r2SCAN+D3(BJ) gives Sn5GeAs6 (#8) an average distance d_avg from Ge to the 4 nearest atoms of 2.542 Å and an average distance d_avg from Sn to the 4 nearest atoms of 2.680 Å.
r2SCAN+rVV10 gives In4PbGe3Te4 (#8) an average distance d_avg from Ge to the 4 nearest atoms of 2.594 Å and an average distance d_avg from Pb to the 4 nearest atoms of 2.744 Å.
DFT-HSE06 predicts that Zn3SiGe2P6 (#5) has an average distance d_avg from Ge to the 4 nearest atoms of 2.355 Å and an average distance d_avg from Si to the 4 nearest atoms of 2.277 Å.
DFT-PBEsol gives SnPbGe2CSi3 (Pm) an average distance d_avg from Ge to the 4 nearest atoms of 2.506 Å and an average distance d_avg from C to the 4 nearest atoms of 2.126 Å.
DFT-r2SCAN predicts that ordered Sn0.25Ge0.75S2 (#5) has an average distance d_avg from Ge to the 4 nearest atoms of 2.227 Å and an average distance d_avg from Sn to the 4 nearest atoms of 2.415 Å.
DFT-r2SCAN gives Ba2GeS2Se2 (P21/m) an average distance d_avg from Ge to the 4 nearest atoms of 2.282 Å.
DFT-r2SCAN predicts that SrNiSiGe2 (#42) has an average distance d_avg from Ge to the 4 nearest atoms of 2.535 Å.
DFT-r2SCAN gives Sr2Ni2Si5Ge (#38) an average distance d_avg from Ge to the 4 nearest atoms of 2.589 Å.
DFT-r2SCAN predicts that K6PbGeSe6 (Cm) has an average distance d_avg from Ge to the 4 nearest atoms of 2.433 Å and an average distance d_avg from Pb to the 4 nearest atoms of 2.663 Å.
DFT-r2SCAN predicts that SnGeSi6 (Pm) has an average distance d_avg from Ge to the 4 nearest atoms of 2.469 Å and an average distance d_avg from Sn to the 4 nearest atoms of 2.554 Å.
DFT-r2SCAN predicts that ordered Ge0.625Si0.375 (#8) has an average distance d_avg from Ge to the 4 nearest atoms of 2.420 Å.
DFT-r2SCAN gives Ge2N2O (#9) an average distance d_avg from Ge to the 4 nearest atoms of 1.818 Å.